Simulation summary

* transition state of the gas-phase reaction MoH2Cp2 + Si(NH2)(OSiH3)3 → MoH(NH2)Cp2 + SiH(OSiH3)3, singlet path; second reactant: a molecular model of an amino group on oxide; surface modeled: silicon oxynitride: ωB97X-D3(BJ) length of the breaking Mo–H bond 2.09 Å, Mayer bond order of the scissile molybdenum–hydrogen bond 0.28, length of the breaking Si–N bond 1.89 Å, Mayer bond order of the scissile silicon–nitrogen bond 0.84, Mo-N distance (forming bond) 2.17 Å, Mayer bond order of the forming Mo-N bond 0.63
* bare (1̄11) surface of monoclinic ZrO₂, C atom (in C2H5; bonded to 2 H and C, and to Zr of the surface; C-C 1.52 Å, C-surface Zr 2.27 Å) of the adsorbed product of the step ZnEt* → Zn* + Et* (earlier: ZnEt2 dissociates at its bond to Et), surface coverage 0.75 nm⁻²: PBEsol ΔSCF on r2SCAN+rVV10 geometries (remark: its lab check passed, but had no case like this; the product may have lower forms) BE(C 1s) relative to E_vac of the surface prior to adsorption (single-line experimental calibration) 287.74 eV
* hydroxylated hexagonal La2O3(0001), with 10.0 OH per nm², band of the O-H stretch of weakly hydrogen-bonded OH bonded to three La (the lower in wavenumber of 2 such; one mode per cell) at the reacting site after the step O-H* + HfCl4 → O-HfCl3* + HCl, 1.2 nm² cell: DFT (PBEsol) (remark: not checked against measurements; one of several forms of this termination; the product may have lower forms; rough, from few k-points) in-plane IR intensity per cell (x + y) 280 km/mol
* the reaction SiF3I* → SiF2I* + F* on Co/Si-terminated CoSi2(110): rev-vdW-DF2 (remark: not checked against measurements) energy of reaction with all species adsorbed separately -0.86 eV
* hexagonal gallium mononitride, Zn–Li complex (ZnGa–LiGa), charge -1, spin 1, about Cs symmetry, nucleus: Zn with 4 N at 2.00 to 2.03 Å, part of the defect, 3.29 Å from the atom with the most spin: DD-PBE0 on HSE06 geometries (remark: the isotropic part lacks core polarization) a_iso(⁶⁷Zn) -12.3 MHz, axial component (A∥ − A_iso)/2 of the ⁶⁷Zn hyperfine tensor -1.92 MHz
* interstitial H in amorphous In-Mg-O with an In/Mg atomic ratio of 5/1: DD-PBE0 (remark: a learned potential made the glass; leaves out levels buried in the valence band) σ(occupied KS H level) over sites, q = -1 0.21 eV
* cubic diamond (carbon), H–Ge complex (Hᵢ–Ge(C)), total magnetic moment 0 μB for q = +1 and 1 μB for q = 0: HSE06 hybrid DFT (remark: it has rearranged away from the named sites; the pair isn't bound at some charges; such values missed their lab check) 0 K emission peak width (FWHM) for capture of a CBM electron by the +1 charge state 0.66 eV, FWHM at 0 K of the luminescence from hole capture by a centre of charge 0 0.18 eV
* reactant complex of the gas-phase abstraction W((CH3)3CN)2(N(CH3)2)2 + CH3 → W(CH3C(CH2)(CH3)N)((CH3)3CN)(N(CH3)2)2 + CH4, in the doublet electronic state: PBE0-D3(BJ)//ωB97X-D3(BJ) (remark: not checked against measurements) ΔH(298 K) relative to separated reactants -10.0 kJ mol⁻¹
* 2D Sn₂SSe (SnS prototype), top Sn+S, bottom Sn+Se, polar initial guess, then relaxed: DFT-LDA (remark: not checked against measurements) effective charge from the dipole moment per metal atom divided by its polar displacement 5.1 e
* Ti(CH₃)Cl₃* dissociation to Ti(CH₂)Cl₃* + H* over Cl-precovered (10.3 nm⁻²), Si-terminated C54-TiSi₂(111), slab area 1.36 × 10⁻¹⁴ cm² per cell: rev-vdW-DF2 (remark: this method missed its lab check on clean surfaces' barriers; the layer has a lower arrangement that the search missed; the surface itself rearranges; counts from the reactant's rearranged layer; the top may be too high, as its layer is in a higher form than the reactant's; may include a further rebuilding of the surface) transition-state level on the energy profile, with the gas-phase reactant as zero 1.45 eV
* monoclinic hafnium(IV) oxide (space group P2₁/c), Ni interstitial (Niᵢ), total magnetic moment 1 μB for q = +3 and 0 μB for q = +2: HSE06 hybrid DFT (remark: such values missed their lab check) 0 K emission peak width (FWHM) for capture of a CBM electron by the +3 charge state 0.51 eV
* the reaction TiI4* → TiI3* + I* on Al-terminated Al3Ti(110) precovered with 3.6 CH3CH(CH2)CH3 per nm², 1.4 nm² cell: RPBE//rev-vdW-DF2 (remark: it may split as it lands; the reactant is unbound in this method, so this means little) energy barrier for the surface reaction from the adsorbed initial state 1.19 eV
* the aqueous cleavage of the Ga-As bond of GaCl2(H2O)-AsH2 (a cluster model of GaAs) by OH⁻, 3 further explicit waters, etchant at 1 mol/L, hydrolysis: ωB97M-V/C-PCM//B3LYP-D4 (remark: this method missed its lab check; includes the metal's uptake of water; the metal may hold too few waters) TS1 Gibbs energy minus the sum of the isolated reactant Gibbs energies (Ga-O formation, Ga-As scission, T = 25 °C) 17.5 kJ mol⁻¹, free energy of the intermediate referenced to the isolated reactants, bond broken with no new group other than water on the metal, T = 25 °C 5.0 kJ mol⁻¹
* one Ag adatom at the A step of Os(0001), the step with a square microfacet: transition-state theory on RPBE with r2SCAN+rVV10's prefactor (remark: the same calculation in r2SCAN+rVV10 missed its lab check on barriers) step-down hop rate per path at 25 °C 1.7e+10 s⁻¹, step-down hop rate per path at 100 °C 4.1e+10 s⁻¹
* amorphous Ga-Zn oxide (Ga:Zn = 1:2), Zn atom (bonded to 4 O; 3.31 Å from the defect) at an O vacancy (charge +2; the missing O was bonded to 1 Ga and 2 Zn; nearest metals Zn at 2.3 Å, Zn at 2.6 Å, Ga at 2.9 Å, Zn at 3.1 Å and Zn at 3.1 Å): LAK on r2SCAN geometries (remark: such values missed their lab check; a learned potential made the glass) ⁶⁷Zn quadrupole coupling constant (C_Q) 19.5 MHz
* a-InZnO (In:Zn = 1:5), O atom (neighbours Zn at 1.97 Å (which has 4 O), Zn at 1.98 Å (4 O), Zn at 1.99 Å (4 O), In at 2.10 Å (5 O); 3.58 Å from the defect) at an O vacancy (charge +2; the missing O was bonded to 1 In and 2 Zn; nearest metals In at 2.1 Å, Zn at 2.3 Å, Zn at 2.4 Å, Zn at 3.1 Å and Zn at 3.1 Å), smeared by 1 eV, energy axis anchored to the peak position measured for ZnO: r2SCAN with a full core hole (remark: such values missed their lab check; a learned potential made the glass) oxygen K-edge photoabsorption onset (defined by σ reaching 0.25 Mb) 531.94 eV, center of gravity of the O K-edge absorption from 528 to 548 eV 538.68 eV, energy of the 1st of 2 peaks in the oxygen K-edge X-ray absorption spectrum 534.1 eV, hν at the 2nd of 2 O K-edge absorption maxima 537.8 eV